Simulation summary

At the HSE06 level, an O vacancy near the interface of HfO2 on GaAs(110) (2.0 Å into the amorphous HfO2 from interface 1, the upper (110) face of GaAs against HfO2, at a site bonded to 3 Hf) (remark: one site in one model; shallow levels aren't counted; a lower structure may be missing) shows a thermodynamically stable charge state for EF at the GaAs valence band maximum of 2 e and a q (EF at GaAs CBM) of -2 e.
According to TASK, an O vacancy near the interface of Al2O3 on As-terminated GaAs(001) (1.8 Å into the amorphous Al2O3 from interface 1, the upper As-terminated (001) face of GaAs against Al2O3) (remark: one site in one model; shallow levels aren't counted) has a thermodynamically stable charge state for EF at the GaAs valence band maximum of 0.00 e and a q (EF at GaAs CBM) of -2 e.